First-principles data

crystal & case & theory & remark & isotropic ¹H hyperfine coupling [MHz] & principal ¹H hyperfine value (smallest in size) [MHz] & principal ¹H hyperfine value (middle in size) [MHz] & principal ¹H hyperfine value (largest in size) [MHz] \\
\hline
low-density a-InGaZnO$_4$ model with ρ = 5.53 g·cm⁻³ & H atom (neighbours Zn at 1.79 Å (which has 5 O), Zn at 1.82 Å (3 O); nearest O at 2.31 and 2.51 Å) at interstitial H (charge 0; as H on metal; nearest metals Zn at 1.8 Å, Zn at 1.8 Å, Zn at 2.8 Å, Ga at 3.1 Å and Ga at 3.1 Å) & r2SCAN & a learned potential made the glass; the structure isn't a minimum in HSE06; this form is never the stable one in HSE06 & 693 & 691 & 692 & 696 \\